Simulation summary

Zn_Hf near the a-HfO$_{2}$/a-InGa$_{3}$Zn$_{2}$O$_{8}$ interface (layer: amorphous HfO$_{2}$, distance from interface 2: 1.3 Å, bonded atoms: 6 O) was studied in HSE06 (remark: one site in one model; a broken-symmetry spin state; this method missed its lab check), where its isotropic O-17 hyperfine coupling constant of the atom with the largest spin density, charge state +1 equals -74.2 MHz.
Within HSE06, interstitial O near SiO$_{2}$ on polar Al$_{0.25}$Ga$_{0.75}$N faces (0.3 Å into the amorphous SiO2 from interface 2, the N face, (000-1), of Al0.25Ga0.75N against SiO2, bonded to 1 Ga + 1 O + 1 Si at charge +2, bonded to 1 Ga + 1 Si at charge -2) (remark: one site in one model; its depth differs with its charge; this method missed its lab check) is found to have an isotropic O-17 hyperfine coupling constant of the atom with the largest spin density, charge state -1 of -35.6 MHz.
interstitial O near the a-ZrO$_{2}$/a-Al$_{2}$O$_{3}$ interface (1.2 Å deep in amorphous Al$_{2}$O$_{3}$ measured from interface 2, 0 state with 1 Al, 1 O and 1 Zr neighbours, -2 state with 2 Al and 1 Zr neighbours) was studied in HSE06 (remark: one site in one model; this method missed its lab check), where its isotropic O-17 hyperfine coupling constant of the atom with the largest spin density, charge state -1 equals -69.5 MHz.
interstitial O near the a-Al$_{2}$O$_{3}$/a-InGaZnO$_{4}$ interface (5.0 Å from interface 2 in a-Al$_{2}$O$_{3}$, bonded to 1 O for q = +2 and to 3 Al for q = -2) was studied in HSE06 (remark: one site in one model; its depth differs with its charge; this method missed its lab check), where its isotropic O-17 hyperfine coupling constant of the atom with the largest spin density, charge state -1 equals -71.3 MHz.
Ga_Hf near the a-HfO$_{2}$/a-InGaZnO$_{4}$ interface (layer: amorphous HfO$_{2}$, distance from interface 2: 5.9 Å, bonded atoms: 7 O) was studied in HSE06 (remark: one site in one model; this method missed its lab check), where its isotropic O-17 hyperfine coupling constant of the atom with the largest spin density, charge state 0 equals -70.3 MHz.